Calculated properties

Crystal & Symmetry & System & Method & Remark & Result \\
\hline
Pb3Zr6N4 & P-6m2 & no spin & DFT (r2SCAN) & - & theoretical energy gap 0.0 eV \\
tetragonal Cd$_2$OS & I$\bar{4}$2d, tetragonal & - & hybrid DFT (HSE06) & - & theoretical energy gap 1.3 eV \\
tetragonal Cu$_2$CdGeO$_4$ & I$\bar{4}$2m, tetragonal & - & hybrid DFT (HSE06) & - & theoretical energy gap 0.0 eV \\
Sr2CaPtSbTe2 & P63/mmc & neutral Ca vacancy, Ca-rich & DFT (r2SCAN) & - & formation enthalpy 5.5 eV \\
K2TiGeO5 & P4/nmm & - & DFT (r2SCAN) & - & density 3.45 g/cc; energy above the lowest-energy combination of other phases 41 meV atom⁻¹; cohesion energy 5.10 eV per atom \\
Ca16Hf15PoO48 & P-1 & - & PBE0 & - & density 6.95 g/cc; energy above the lowest-energy combination of other phases 9 meV atom⁻¹ \\
monoclinic Ba$_2$Y$_2$Ni$_4$Ir$_3$ & C2/m, monoclinic & (001) face, spin-restricted & DFT (r2SCAN) & - & surface formation energy 0.1 J m-2 \\
Ta2Mo2GaB4 & Immm & (001) surface & DFT (r2SCAN) & on (001), next to Mo & activation barrier E$_a$ for dissociative adsorption of H$_2$O(g) calculated with the r2SCAN functional 0.06 eV; E$_a$(H$_2$O* dissociation, r2SCAN) 0.74 eV; energy of the H$_2$O dissociation transition state with the r2SCAN functional 0.06 eV \\
orthorhombic KSr$_2$SmS$_4$ & Cmmm, orthorhombic & neutral sulfur vacancy defect, under sulfur-rich conditions & DFT (r2SCAN) & - & formation enthalpy 5.3 eV \\
triclinic Er$_6$NiI$_{10}$ & P$\bar{1}$, triclinic & - & hybrid DFT (HSE06) & 4f levels left out & theoretical energy gap 1.0 eV \\
hexagonal WTeSe & P6$_3$mc, hexagonal & - & hybrid DFT (HSE06) & - & theoretical minimum direct band gap 1.71 eV; theoretical band-gap energy (incl. SOC) 1.13 eV \\
orthorhombic La$_3$GaN & Cmcm, orthorhombic & (130) face & DFT (r2SCAN) & - & surface formation energy 0.7 J m-2 \\
Ta2WMo2O14 & P1 & - & r²SCAN+rVV10 & - & mean atomic volume 14 A^3/atom \\
tetragonal Ca$_4$LaIr$_2$ICl & I4/mcm, tetragonal & face: (0 0 1) & DFT (r2SCAN) & - & mean specific surface energy of the Wulff polyhedron 0.42 J m-2; relative area of the most exposed facet family in the Wulff construction 42 %; flatness of the Wulff construction 1.85; elongation of the equilibrium crystal habit 1; sphericity of the Wulff shape 0.86; energy of formation for a particle 5 nanometres in size -0.916 eV per atom \\
Ba4PdPt3Si4 & P1 & - & DFT (r2SCAN) & - & mean energy for a set of vacant lattice sites 1.81 eV \\
monoclinic LiSn$_4$Se$_8$ & C2/m, monoclinic & (001) face & DFT (r2SCAN) & - & surface formation energy 0.1 J m-2 \\
tetragonal K2MgS2SiTe2 & #113 & - & DFT (r2SCAN) & - & E$_f$ -1.1 eV per atom \\
CaBi12BeTe21 & R3 & (0001) surface & r²SCAN+rVV10 & - & surface formation energy 0.2 J m-2 \\
hexagonal Nb$_2$Co$_3$Al & P6$_3$/mmc, hexagonal & (11$\bar{2}$2) face & DFT (r2SCAN) & - & work function 4.3 eV \\
monoclinic Ba$_2$NiPd$_2$PtTl$_2$In$_2$ & Pm, monoclinic & - & DFT (r2SCAN) & - & mean atomic volume 25 A^3/atom \\
tetragonal Pb$_2$ZnNi$_3$O$_6$ & P4/nmm, tetragonal & - & r²SCAN+U & - & density 7.84 g/cc \\
hexagonal Mg$_2$Ni$_3$Pt & P6$_3$/mmc, hexagonal & - & DFT (r2SCAN) & - & E$_f$ -0.3 eV per atom \\
orthorhombic ordered MgSe$_{0.5}$S$_{0.5}$ & Pnma, orthorhombic & - & TDDFT on the F centre (PBE0, in an embedded cluster) & - & mean F-center absorption energy (TDDFT) 2.85 eV; F-centre excitation energy (lowest band component, TD-DFT) 2.60 eV; F-center band splitting (TDDFT) 0.40 eV \\
CsNdIr4Si4 & P4/mmm & (001) surface & DFT (r2SCAN) & - & work function 0.7 eV \\